Calculated properties

- Al₈PAs₄Sb₃ [R3m]: DFT-PBEsol average volume per atom 24.9 Å³ per atom
- OsBi₆O₁₂ [R-3]: DFT-PBEsol N(E) within ~0.4 eV of EF 0.317 states/eV per atom